compound  symmetry  case  functional  remark  result  lab value
cubic La4BiSb3  Pm-3m  point defect Te_Bi, 1 of 4 replaced  MACE-MPA-0 (machine-learned potential)  -  substitution energy -1.6 eV  -
hexagonal boron phosphide  P63/mmc  2D sheet, 2 layers thick  MS2  doubtful: the k-points may have missed a band edge, or a crossing of bands  theoretical band gap 0.7 eV  bulk BP (zincblende, F-43m): band gap = 2.1 eV (300 K)